Computed values

HSE06 run on Al2O3 on InGaZnO4 (both amorphous), In atom (bonded to 6 O at 2.05 to 2.38 Å; 3.5 Å into the amorphous InGaZnO4 from the interface) in a stack (remark: one small model of the interface) finished: intrinsic-atomic-orbital (IAO) charge of In (ground state) = 1.18 e
HSE06 run on amorphous SiO2 on amorphous InGaZnO4 (model 2), In atom (bonded to 5 O at 2.08 to 2.33 Å; 3.6 Å into the amorphous InGaZnO4 from the interface) in a stack (remark: one small model of the interface) finished: intrinsic-atomic-orbital (IAO) charge of In (ground state) = 1.21 e
HSE06 run on pseudomorphic In0.5Ga0.5P on GaAs(001), In atom (bonded to 4 P at 2.53 Å; 2.1 Å into the In0.5Ga0.5P from the interface) in a stack (remark: one small model of the interface; the alloy is an ordered stand-in) finished: intrinsic-atomic-orbital (IAO) charge of In (ground state) = 0.30 e
HSE06 run on Al2O3 on In-terminated InP(001), In atom (bonded to 3 O at 2.06 to 2.35 Å and 2 P at 2.57 to 2.73 Å; 0.3 Å into the InP from the interface) in a stack (remark: one small model of the interface) finished: intrinsic-atomic-orbital (IAO) charge of In (ground state) = 0.93 e
HSE06 run on commensurately strained In0.5Ga0.5As on (001) InP, In atom (bonded to 2 P at 2.55 Å and 2 As at 2.62 Å; 0.8 Å into the InP from the interface) in a stack (remark: one small model of the interface; the alloy is an ordered stand-in) finished: intrinsic-atomic-orbital (IAO) charge of In (ground state) = 0.28 e
HSE06 run on amorphous Al2O3 on cubic bixbyite In2O3(001), In atom (bonded to 6 O at 2.13 to 2.22 Å; 6.2 Å into the bixbyite In2O3 from the interface) in a stack (remark: one small model of the interface) finished: intrinsic-atomic-orbital (IAO) charge of In (ground state) = 1.22 e
HSE06 run on HfO2 on In3GaZn2O8 (both amorphous), In atom (bonded to 6 O at 2.07 to 2.38 Å; 4.7 Å into the amorphous In3GaZn2O8 from the interface) in a stack (remark: one small model of the interface) finished: intrinsic-atomic-orbital (IAO) charge of In (ground state) = 1.21 e
HSE06 run on HfO2 on InGaZn4O7 (both amorphous), In atom (bonded to 5 O at 2.06 to 2.28 Å; 1.6 Å into the amorphous InGaZn4O7 from the interface) in a stack (remark: one small model of the interface) finished: intrinsic-atomic-orbital (IAO) charge of In (ground state) = 1.07 e
HSE06 run on commensurately strained In0.5Al0.5As on (001) In0.5Ga0.5As, In atom (bonded to 4 As at 2.62 Å; 6.6 Å into the In0.5Al0.5As from the interface) in a stack (remark: one small model of the interface; the alloy is an ordered stand-in) finished: intrinsic-atomic-orbital (IAO) charge of In (ground state) = 0.25 e
HSE06 run on Al2O3/In0.5Ga0.5As(001) with the substrate ending in a cation plane, In atom (bonded to 4 As at 2.61 to 2.63 Å; 9.3 Å into the In0.5Ga0.5As from the interface) in a stack (remark: one small model of the interface; the alloy is an ordered stand-in) finished: intrinsic-atomic-orbital (IAO) charge of In (ground state) = 0.24 e